the aqueous cleavage of the Ge-O bond of Ge(OH)3-OSiH3 (a cluster model of SiGe's oxide) by H3PO4, 3 further explicit waters, etchant at 1 mol/L, associative path by ωB97M-V/C-PCM//B3LYP-D4 (remark: this method missed its lab check) => Gibbs energy barrier at 25 °C (largest rise from the reactants or any minimum reached first) 39.1 kJ/mol, log10 of the Eyring rate per bond in s⁻¹ (25 °C, 1 mol/L of etchant) 6.0
gas-phase dissociation iPr-fmd⁻ → (CH3)2CHNCH + NiPr⁻, parent molecule: the neutral radical of the N,N'-diisopropylformamidinato ligand by ωB97M-V//ωB97X-D3(BJ) (remark: not checked against measurements) => dissociation energy at 0 K 5.37 eV
bare monoclinic HfO2(001), C atom (bonded to O and 2 C, and to O of the surface) of intact adsorbed acetylacetone (enol), coverage 0.95 per nm² by r²SCAN ΔSCF on r²SCAN+rVV10 geometries (remark: not checked against measurements; the surface is metastable, as it has a lower form; at best metastable, as a reacted form is lower; a bond of the surface opens) => core-level C 1s binding-energy shift (relative to C bonded to O and 2 C in gaseous Hacac, 1.25, 1.43 and 1.50 Å from its heavy neighbours) 0.71 eV, initial-state part of the C 1s shift (relative to C bonded to O and 2 C in gaseous Hacac, 1.25, 1.43 and 1.50 Å from its heavy neighbours) 1.88 eV, final-state (screening) part of the C 1s shift (relative to C bonded to O and 2 C in gaseous Hacac, 1.25, 1.43 and 1.50 Å from its heavy neighbours) -1.17 eV
adsorbate-free (0001) surface of the α polymorph of Al$_{2}$O$_{3}$, band of the C-H stretch of CH3 bonded to N (the highest in wavenumber of 3 such; one mode per cell) at the reacting site after the step SiMe3(NMe2) → SiMe3* + NMe2*, 1.4 nm² cell by PBEsol (remark: the product may have lower forms) => mean length of the stretching bonds 1.105 Å
*CHOH → *HCO + *H on NiSi$_{2}$(111) (Si-terminated) by r²SCAN+rVV10//rev-vdW-DF2 (remark: not checked against measurements) => reaction energy (each species adsorbed separately) -0.59 eV
Co(CO)$_{3}$(NO) on hydroxylated anatase TiO$_{2}$(001) with 4.7 terminal OH per nm², coverage 0.78 per nm², intact by ωB97M-V//r²SCAN+rVV10 (remark: not checked against measurements; the real surface's reconstruction is left out) => adsorption energy (negative if bound) -0.59 eV
ScAl7N8 (Cm), H on N's site, an ordered alloy, on the 4b site with 3 Al + 1 Sc neighbours at a mean 1.91 Å by G₀W₀@r²SCAN + r²SCAN relaxation energies (remark: the host's gap may be too narrow; not converged with the cell's size; not checked against measurements) => transition level above valence band (+2/+1) 3.22 eV, transition level above valence band (+1/0) 3.31 eV, transition level above valence band (0/-1) 4.54 eV, transition level above valence band (-1/-2) 5.13 eV
thermal Ru ALD on Ru(0001) using sequential pulses of CpRu(CO)2Et, HI and H$_{2}$, doses: 10 Pa for 2 s then 100 Pa for 10 s then 100 Pa for 10 s, with 5 s purges by a mean-field microkinetic model on optB88-vdW//rev-vdW-DF2 (worse than guessing on published processes) (remark: this model missed its lab check; the model has no sink for the precursor's carbon, so any that stays limits growth; no growth of Ru, with solid C favoured; that may be false, as this functional puts deposition too far uphill; not yet steady) => net Ru growth per cycle (100 °C) 0.00 atoms/nm²
In-Ga-Zn oxide (amorphous, 2:1:2 metal atomic ratio), O atom (bonded to 4 In; 3.62 Å from the defect) at interstitial H (charge -1; as H on metal; nearest metals Zn at 1.8 Å, In at 1.8 Å, Zn at 3.0 Å, Ga at 3.0 Å and In at 3.0 Å) by r2SCAN (remark: such values missed their lab check; a learned potential made the glass; usually not the lowest form at this charge; includes a lasting rearrangement of the glass) => quadrupole coupling C_Q of ¹⁷O -3.06 MHz, field-gradient asymmetry η 0.38
fluorinated ($\bar{1}$11) facet of m-HfO$_{2}$ carrying 18.3 F per square nanometre, top Hf atom (originally bonded to already come out onto the surface, 6.3 Å from its site, and has 6 F) carrying 3 Cl (the surface has 3 F fewer), in a rebuilt form of the surface, 1.31 nm² cell by r²SCAN+rVV10 (remark: the surface has many rebuilt forms, and lower ones may exist; the surface is metastable, as it has a lower form) => Bader charge of the Hf atom 2.60 e, total Bader charge of the ligands -1.81 e, outward displacement of the Hf atom 0.01 Å, length of the Hf atom's shortest bond to the surface 2.17 Å, number of the Hf atom's remaining bonds to the surface 3
amorphous Si3N4 with 4.3 NH2 and 4.3 NH per nm², Cl atom (bonded to Ta; accepting an H bond from N; one of 5 alike) of intact adsorbed TaCl5, coverage 0.86 per nm² by r²SCAN on r²SCAN+rVV10 geometries (remark: one small patch, and a learned potential made the glass; the surface is metastable, as it has a lower form; a bond of the surface opens) => Bader charge of Cl (ground state) -0.64 e, Bader charge of Cl (with the core hole, counting its charge) 0.04 e, adsorbate's gain of Bader electrons with the core hole (which overstates the charge transfer) 0.16, range of the initial-state Cl 2p3/2 shifts over the like atoms (highest less lowest) 0.65 eV
In-Ga-Zn oxide (amorphous, 5:1:6 metal atomic ratio), In atom (bonded to 5 O; 3.84 Å from the defect) at an O vacancy (charge +2; the missing O was bonded to 1 In and 3 Zn; nearest metals Zn at 1.8 Å, Zn at 2.4 Å, Zn at 2.5 Å, Zn at 2.9 Å and In at 3.2 Å) by r2SCAN (remark: such values missed their lab check, which had only other elements; a learned potential made the glass) => quadrupole coupling C_Q of ¹¹⁵In 263 MHz, field-gradient asymmetry η 0.55